DFT results

When SrCu2Si (#59) is calculated with DFT-r2SCAN, the ΔH_f is -0.31 eV atom⁻¹.
When Ba4AcAsS4 (#87) is calculated with r2SCAN+rVV10, the ΔH_f is -2.28 eV atom⁻¹.
We ran DFT-r2SCAN on Ti29N30 (P4/m) and found that its ΔH_f is -1.93 eV atom⁻¹.
When LaPd6Sn (P4/mmm) is calculated with DFT-r2SCAN, the ΔH_f is -0.63 eV atom⁻¹.
We ran DFT-r2SCAN on Sc5GeS4 (I4/m) and found that its ΔH_f is -1.91 eV atom⁻¹.
We ran DFT-r2SCAN on Ir3Si4 (#62) and found that its ΔH_f is -0.71 eV atom⁻¹.
We ran r2SCAN+rVV10 on Sc32RuBi15Sb16 (#221) and found that its ΔH_f is -0.94 eV atom⁻¹.
We ran DFT-r2SCAN on Ca2HfZrN4 (#10) and found that its ΔH_f is -1.79 eV atom⁻¹.
When Ba4Pt3CuAlSi3 (#146) is calculated with DFT-r2SCAN, the ΔH_f is -0.87 eV atom⁻¹.
We ran r2SCAN+rVV10 on K2LiTe (#160) and found that its ΔH_f is -0.86 eV atom⁻¹.
When RbLiO (#129) is calculated with r2SCAN+rVV10, the ΔH_f is -1.55 eV atom⁻¹.
We ran r2SCAN+rVV10 on CdZn3Ga4Sb4Te4 (#160) and found that its ΔH_f is -0.35 eV atom⁻¹.
We ran DFT-r2SCAN on Sc2AsS (#166) and found that its ΔH_f is -1.87 eV atom⁻¹.
When Nb2Ga2GeSi (Amm2) is calculated with DFT-r2SCAN, the ΔH_f is -0.40 eV atom⁻¹.
We ran DFT-r2SCAN on NaPd2Pt6Si6 (#35) and found that its ΔH_f is -0.64 eV atom⁻¹.
We ran r2SCAN+U on Ni4In2RhSbO12 (#146) and found that its ΔH_f is -1.38 eV atom⁻¹.
When Ba3Sr2Sn4O13 (#63) is calculated with r2SCAN+rVV10, the ΔH_f is -2.61 eV atom⁻¹.
When Mg4InSbTe4 (#20) is calculated with DFT-HSE06, the ΔH_f is -0.83 eV atom⁻¹.
When NiZnSi (#62) is calculated with DFT-r2SCAN, the ΔH_f is -0.28 eV atom⁻¹.
We ran DFT-HSE06 on Cs2Li2SeS (P-6m2) and found that its ΔH_f is -1.23 eV atom⁻¹.
When TiCoGa4Al (P4/mmm) is calculated with BEEF-vdW, the ΔH_f is -0.29 eV atom⁻¹.
When Al4W5ReN12 (Amm2) is calculated with DFT-r2SCAN, the ΔH_f is -0.87 eV atom⁻¹.
When olivine-type calcium orthogermanate is calculated with DFT-HSE06, the ΔH_f is -2.65 eV atom⁻¹.
When LiLa3CdO6 (#167) is calculated with DFT-r2SCAN, the ΔH_f is -3.00 eV atom⁻¹.